Computed values

TiNbSb (P4/nmm) by r²SCAN+rVV10 -> density of states within about 0.2 eV of the Fermi level 0.499 states/eV per atom
double perovskite Sr2AlTaO6 by LDA -> hole mass (harmonic mean over directions) 1.106 m_e
PbHg5S2Te4 (P3m1) by CAM-B3LYP -> calculated band gap 1.99 eV
Gd2WO6 (I-42m) by HSE -> magnetic moment 1.56 μB per atom
Sr2ZrSnO6 (C2/m) by SOGGA11 -> volume 14.0 Å³ per atom
Li3GaN2 (Ia-3), (110)-plane biaxial strain: -3% by SG4 -> hole mass (harmonic mean over directions) 0.705 m_e
C2H9N4Te4P (Cc) by HISS -> calculated smallest direct gap 1.925 eV, hole mass (harmonic mean over directions) 0.887 m_e
La2PdZnSb2O2 (P-4m2), cell parameters taken from La2PdZnAs2O2 by HSE -> calculated band gap 0.00 eV
zincite (ZnO), [11-20]–[1-100] shear strain: +1.5% by HSE -> electron effective mass 0.24 electron masses; vs observed: unstrained ZnO (P63mc): electron mass 0.28 m_e (density-of-states)
C6H3Cl3 (C2/c) by LDA (VWN) -> hole mass (harmonic mean over directions) 2.069 m_e
RhRu6 (R-3m) by r²SCAN -> density 12.40 g/cm³, mean distance to the nearest neighbour 2.661 Å, lattice constant a 2.676 Å, lattice constant c 45.95 Å, mean distance from the Rh site to its 12 nearest neighbours 2.689 Å
La3YLu2O9 (P3m1) by r²SCAN (remark: doubtful) -> hole mass (harmonic mean over directions) 3.885 m_e